First-principles data

| crystal | space group | system | theory | result |
|---|---|---|---|---|
| Ga3Pt4Sr2As | C222 | - | r²SCAN | density of states within about 0.4 eV of the Fermi level 0.359 states/eV per atom |
| SrSi2 | R-3m | strontium-site potassium, site fraction 1/8 | HSE06 | density of states within about 0.4 eV of the Fermi level 0.117 states/eV per atom |
| Ta5B2P | Fmmm | neutral tantalum monovacancy (4-fold site), 32-atom host supercell | HSE06 | density of states within about 0.4 eV of the Fermi level 0.249 states/eV per atom |
| CuNi3 | C2/m | nickel-site iron (next to 4 Cu and 8 Ni), site fraction 1/27 | PBEsol | density of states within about 0.4 eV of the Fermi level 1.254 states/eV per atom; spin polarisation near the Fermi level -52.12 %; net spin moment of the cell 16.27 μB; largest spin moment on one atom 2.842 μB |
| Nb5Se4 | I4/m | niobium-site ruthenium (7-fold site), site fraction 1/15 | HSE06 | density of states within about 0.4 eV of the Fermi level 0.414 states/eV per atom |
| CuNi3Hf4 | Pm | - | PBEsol | density of states within about 0.4 eV of the Fermi level 0.745 states/eV per atom |
| Ag2AuSr | R3m | - | r²SCAN | density of states within about 0.4 eV of the Fermi level 0.309 states/eV per atom |
| A15 Cr3Si | - | silicon-site iron, x_Fe = 25% | PBEsol | density of states within about 0.4 eV of the Fermi level 0.853 states/eV per atom; spin polarisation near the Fermi level 1.23 %; net spin moment of the cell 1.896 μB; largest spin moment on one atom 1.395 μB |
| Mo2TaZrS8 | Pmm2 | - | r2SCAN+D3(BJ) | density of states within about 0.4 eV of the Fermi level 0.476 states/eV per atom |
| La5Si3O | P63/mcm | oxygen-site chlorine, site fraction 1/4 | r²SCAN | density of states within about 0.4 eV of the Fermi level 0.600 states/eV per atom |
| Al6GaAg2 | C2/m | neutral interstitial carbon, 27-atom host supercell | r2SCAN+SOC | density of states within about 0.4 eV of the Fermi level 0.339 states/eV per atom |
| Cu3RhMg4 | P4/mmm | rhodium-site gold, site fraction 1/4 | LDA | density of states within about 0.4 eV of the Fermi level 0.361 states/eV per atom |